DFT results

When MgZr2Rh [No. 99] (4.5 GPa) is calculated with r2SCAN, the min. optical phonon freq. at Γ (imag. as negative) is 133.3 cm-1.

We ran PBEsol on ZrTaAlC [No. 186] and found that its min. optical phonon freq. at Γ (imag. as negative) is 64.45 cm-1, its phonon contribution to the basal-plane electrical resistivity at 300 K is 16.12 micro-ohm cm, its phonon resistivity ρph parallel to c at T = 300 K is 18.20 micro-ohm cm, its electron-phonon interaction constant lambda is 0.219 and its average distance an electron travels between collisions at 300 K is 12.12 nm.

We ran r2SCAN on Y2ZrN3 [No. 164] (12 GPa) and found that its min. optical phonon freq. at Γ (imag. as negative) is 147.3 cm-1.

When α-rhombohedral B (uniaxially strained by -1.5% along [11-20]) is calculated with PBEsol, the min. optical phonon freq. at Γ (imag. as negative) is 488.4 cm-1, the κl,avg (300 K) is 117.7 W m⁻¹ K⁻¹, the lattice thermal conductivity perpendicular to the c axis at 300 K is 93.63 W m⁻¹ K⁻¹, the c-axis component of the lattice thermal conductivity tensor at 300 K is 165.9 W m⁻¹ K⁻¹ and the mean phonon thermal conductivity κph at 300 K, excluding phonon-isotope scattering is 137.2 W m⁻¹ K⁻¹. As measured, unstrained B (phase not stated) has a thermal conductivity of 27.6 W/(m K) (300 K) and a thermal conductivity of 27 W/(m K) (crystalline). As measured, unstrained B (β-rhombohedral, R-3m) has a thermal conductivity of 27.4 W/(m K) (298 K).

When SrSn4Se5 [No. 71] is calculated with r2SCAN, the min. optical phonon freq. at Γ (imag. as negative) is -59.56 cm-1.

We ran PET-OMat-S (machine-learned potential) on Hf2NbAs [P4/mmm] and found that its min. optical phonon freq. at Γ (imag. as negative) is 84.50 cm-1.

When ZrReSn2S8 [No. 12] is calculated with r2SCAN, the min. optical phonon freq. at Γ (imag. as negative) is 13.21 cm-1.

We ran PBEsol on LaIr3B2 [P6/mmm] and found that its min. optical phonon freq. at Γ (imag. as negative) is 88.28 cm-1.